| Compound | Space group | Method | Result | experimental value |
|---|---|---|---|---|
| Cu2O8SnTi2 | C2/m | HSE06, on the structure from r²SCAN+U | electronic permittivity 4.56 | - |
| AlN | P3m1 | DFT-r2SCAN | electronic permittivity 4.23; lowest optical vibration at Γ 47 cm⁻¹; highest vibration at Γ, with the longitudinal shift 918 cm⁻¹; mean frequency of the polar vibrations 662 cm⁻¹ | AlN (P63mc): electronic permittivity 4.6 |